Within HSE06, Ca₃Cd₂ in Immm is found to have a formation energy of -0.24 eV per atom.

Within MACE-MPA-0 (machine-learned potential), InZnZr₂ in I4/mmm is found to have a formation energy of -0.28 eV per atom.

silver gallium telluride in P1 was studied in r2SCAN, where its formation energy equals -0.24 eV per atom. Measurements on AgGaTe2 (I-42d) find a formation enthalpy of -140.2 kJ/mol.

CoP₂RuTi in I4̄m2 was studied in r2SCAN+rVV10, where its formation energy equals -0.70 eV per atom.